Formula, System, Method, Remark, Length of the O–Si bond [Å], Length of the O-C bond to the adsorbed species [Å]
am-SiO2 with a surface OH concentration of 4.1 per nm², "surface O atom (bonded to Si, and to C of the adsorbate; 2.2 Å below the adsorbate-free surface's top heavy atom) beside reacted benzaldehyde (inserted into a surface Si-O bond), coverage 0.69 per nm²", r²SCAN+rVV10, "one small patch, and a learned potential made the glass; the surface is metastable, as it has a lower form; other products may be lower", 1.63, 1.40